DFT results

MgZn$_4$Se$_2$Te$_3$ in R3m; rev-vdW-DF2; hole conductivity effective mass (directional harmonic mean) 0.223 m0
AuAlS$_2$ in I-42d; DFT-PBEsol; hole conductivity effective mass (directional harmonic mean) 0.434 m0